Simulation summary

At the DFT (PBEsol) level, InAl₃P₄ (space group I4̄2m, tetragonal) (remark: doubtful) shows an average electron effective mass of 0.36 m_0. Experiment gives unstrained AlAs (zincblende, F-43m) an electron mass of 0.35 m_e (X minimum). According to DFT (PBE), aluminium arsenide (+1.6% biaxial strain in the (111) plane) has an average electron effective mass of 0.33 m_0. At the DFT (PBE) level, SnSiO4 (space group I-4) shows an average electron effective mass of 0.63 m_0. At the DFT (PBEsol) level, Li₄MgZn₃As₄ (space group P4̄3m, cubic) shows an average electron effective mass of 0.07 m_0.